{"compound": "a-In-Zn-O (cation ratio In:Zn = 1:5)", "system": "Zn atom (neighbours O at 1.93, 1.96 and 2.00 Å; H at 1.72 Å; nearest metal Zn at 2.65 Å; 1.72 Å from the defect) at interstitial H (charge -1; as H on metal; nearest metals Zn at 1.7 Å, Zn at 1.9 Å, Zn at 2.3 Å, Zn at 2.6 Å and Zn at 3.1 Å)", "method": "r²SCAN", "remark": "such values missed their lab check; a learned potential made the glass; usually not the lowest form at this charge; the sign means little, as η is near 1", "⁶⁷Zn quadrupolar coupling constant C_Q [MHz]": -15.1, "EFG asymmetry parameter η": 0.91}
{"compound": "InGaZnO4 quenched into the amorphous state at 270 K ps⁻¹", "system": "Zn atom (bonded to 4 O; 3.19 Å from the defect) (the lower in coupling of 2 such) at an O vacancy holding two H (charge +2; as one H on metal and a hydroxyl; the missing O was bonded to 3 Zn; nearest metals Zn at 1.8 Å, Zn at 2.2 Å, Zn at 2.5 Å, Zn at 3.2 Å and In at 3.7 Å)", "method": "HSE06 on r2SCAN geometries", "remark": "such values missed their lab check; a learned potential made the glass", "⁶⁷Zn quadrupolar coupling constant C_Q [MHz]": 17.1}
{"compound": "amorphous In-Ga-Zn-O (In:Ga:Zn = 1:1:4)", "system": "Zn atom (bonded to 4 O; 3.08 Å from the defect) at interstitial H (charge -1; as H on metal; nearest metals Zn at 1.7 Å, In at 2.0 Å, Zn at 2.4 Å, Zn at 3.1 Å and Ga at 3.3 Å)", "method": "HSE06 on r2SCAN geometries", "remark": "such values missed their lab check; a learned potential made the glass; usually not the lowest form at this charge", "⁶⁷Zn quadrupolar coupling constant C_Q [MHz]": -11.2}
{"compound": "a-In-Zn-O (cation ratio In:Zn = 1:3)", "system": "Zn atom (bonded to 4 O; to 5 O without the defect; 2.59 Å from the defect) at an O vacancy (charge 0; the missing O was bonded to 2 In and 2 Zn; nearest metals Zn at 1.5 Å, In at 1.9 Å, In at 2.4 Å, Zn at 2.6 Å and Zn at 3.0 Å)", "method": "LAK on r2SCAN geometries", "remark": "such values missed their lab check; a learned potential made the glass; it may ionize in a larger cell; includes a lasting rearrangement of the glass", "⁶⁷Zn quadrupolar coupling constant C_Q [MHz]": 22.2}
{"compound": "amorphous In-Ga-Zn-O (In:Ga:Zn = 1:3:6)", "system": "Zn atom (bonded to 4 O at 1.90 to 2.03 Å), pristine structure from quench run 1", "method": "r2SCAN with semicore states", "remark": "such values missed their lab check; a learned potential made the glass", "⁶⁷Zn quadrupolar coupling constant C_Q [MHz]": -12.9}
{"compound": "amorphous In-Ga-Zn-O (In:Ga:Zn = 1:1:2)", "system": "Zn atom (bonded to 4 O at 1.92 to 2.15 Å), pristine structure from quench run 5", "method": "r²SCAN", "remark": "such values missed their lab check; a learned potential made the glass", "⁶⁷Zn quadrupolar coupling constant C_Q [MHz]": -22.9, "EFG asymmetry parameter η": 0.40}
{"compound": "a-Ga-Zn-O (cation ratio Ga:Zn = 1:1)", "system": "Zn atom (bonded to 4 O; 2.41 Å from the defect) at interstitial H (charge -1; as H on metal; nearest metals Ga at 1.6 Å, Zn at 2.4 Å, Ga at 3.0 Å, Ga at 3.2 Å and Zn at 3.3 Å)", "method": "LAK on r2SCAN geometries", "remark": "such values missed their lab check; a learned potential made the glass; usually not the lowest form at this charge", "⁶⁷Zn quadrupolar coupling constant C_Q [MHz]": 23.1}
{"compound": "amorphous In-Ga-Zn oxide (In:Ga:Zn = 3:1:2)", "system": "Zn atom (bonded to 4 O; 2.32 Å from the defect) at interstitial H (charge +1; as a hydroxyl; nearest metals Zn at 2.3 Å, Zn at 2.4 Å, In at 2.6 Å, In at 2.6 Å and In at 2.8 Å)", "method": "r²SCAN", "remark": "such values missed their lab check; a learned potential made the glass", "⁶⁷Zn quadrupolar coupling constant C_Q [MHz]": -12.4, "EFG asymmetry parameter η": 0.48}
{"compound": "amorphous In-Ga-Zn-O (In:Ga:Zn = 2:1:1)", "system": "Zn atom (bonded to 4 O; 3.53 Å from the defect) at an O vacancy holding one H (charge +1; as H on metal; the missing O was bonded to 1 In, 1 Ga and 1 Zn; nearest metals Ga at 1.8 Å, In at 2.3 Å, Zn at 2.6 Å, Ga at 3.3 Å and Zn at 3.5 Å)", "method": "HSE06 on r2SCAN geometries", "remark": "such values missed their lab check; a learned potential made the glass", "⁶⁷Zn quadrupolar coupling constant C_Q [MHz]": -40.5}
{"compound": "amorphous In-Ga-Zn-O (In:Ga:Zn = 5:1:6)", "system": "Zn atom (bonded to 4 O; 3.66 Å from the defect) at interstitial H (charge -1; as H on metal; nearest metals In at 2.1 Å, In at 2.2 Å, In at 2.2 Å, In at 2.9 Å and Zn at 2.9 Å)", "method": "r²SCAN", "remark": "such values missed their lab check; a learned potential made the glass; usually not the lowest form at this charge", "⁶⁷Zn quadrupolar coupling constant C_Q [MHz]": -13.3, "EFG asymmetry parameter η": 0.76}
{"compound": "amorphous In-Ga-Zn-O (In:Ga:Zn = 1:3:2)", "system": "Zn atom (bonded to 6 O; to 4 O without the defect; 3.93 Å from the defect) at an O vacancy holding one H (charge -1; as H on metal; the missing O was bonded to 1 In and 2 Ga; nearest metals Ga at 1.5 Å, Ga at 1.7 Å, In at 2.7 Å, Zn at 3.1 Å and In at 3.5 Å)", "method": "LAK on r2SCAN geometries", "remark": "such values missed their lab check; a learned potential made the glass; metals trap two of the electrons, and in HSE06 such forms are almost never as stable as charge +1", "⁶⁷Zn quadrupolar coupling constant C_Q [MHz]": -20.6}